the aqueous cleavage of the Si-Cl bond of Si(SiH3)3-Cl (a cluster model of silicon after a halogen's etch) by OH⁻, 4 further explicit waters, etchant at 1 mol/L, associative path by r²SCAN-D4/SMD//B3LYP-D4 (remark: this method missed its lab check; in ωB97M-V/SMD it lies below a neighboring minimum, so is no barrier from that side) → Gibbs energy of the second transition state relative to the separated reactants (Si-Cl breaks and 2 H transfers, 25 °C) 3.9 kJ/mol